Crystal  Symmetry  Method  Distance to the next valence band [eV]
Ca3YAs3  P213  r²SCAN  0.00
Rb3AuS2  R-3c  r2SCAN+rVV10  0.00
Ba3O2S  P-3m1  r²SCAN  0.00
C2H2ClN3  Pca2_1  r2SCAN+rVV10  0.00
InPrBa3S6  R-3c  r2SCAN+rVV10  0.00
Ca2B8O15H2  P-1  r²SCAN  0.07
HfBa3F10  Cmcm  r²SCAN  0.00
Th2N2Se  P-3m1  r²SCAN  0.71
AlHgTlF6  Imma  r²SCAN  0.05
Zn3TbAs3  P6_3/mmc  r²SCAN  0.00
BiCu2Rb4As  Amm2  r2SCAN+rVV10  0.15
Rb3MgCl5  I4/mcm  r2SCAN+rVV10  0.00
Ca2MgMoO6  C2/m  r²SCAN  0.10
Mg3Te2Se  Cc  r2SCAN+rVV10  0.00
C20H12F4N2  P2_1/c  r2SCAN+rVV10  0.00
ZrFr2Te3O12  R-3m  r²SCAN  0.00
GaTeI7  Pc  r2SCAN+rVV10  0.00
ScErNa2Te4  P2/m  r2SCAN+rVV10  0.00
CdLiCsP2O7  Pmc2_1  r²SCAN  0.00
LaAlO3  I4/mcm  r²SCAN  0.01
AuS2Cl2  P-1  r2SCAN+rVV10  0.28
RbCaN3H6  C2/c  r²SCAN  0.42
Ca4Nb2O9  P21/c  r²SCAN  0.00
La2WO6  Pbca  r²SCAN  0.00